Calculated properties

- Ag2PbMnCl6(11-20) surface in R-3, #148, 13.3 Å film: HSE06 surface energy 0.1 J/m²
- Cs2HgSnTe4 in I-42m, (100) surface, 4.5 Å film: r2SCAN+D3(BJ) surface energy 0.3 J/m²
- W3Mo3Pt2 in P4mm, #99, Pd atom occupying a Pt lattice site (next to 4 Mo and 8 W), 1 in 8: r2SCAN+SOC density of states within about 0.4 eV of the Fermi level 0.767 states/eV per atom
- BaRh2Si2 in P21/c: PBEsol density of states within about 0.4 eV of the Fermi level 0.335 states/eV per atom